Simulation summary

PBEsol run on BeGaAlTe₄ (space group I-4), (001) plane strained biaxially by +1.6% finished: energy relative to the unstrained cell = 2.544 meV/atom, mean in-plane stress, positive in tension = 0.976 GPa
HSE06 run on CdPbGeO₄ (space group Pmc2₁), (100) plane strained biaxially by +1.6% finished: energy relative to the unstrained cell = 3.101 meV/atom, mean in-plane stress, positive in tension = 2.183 GPa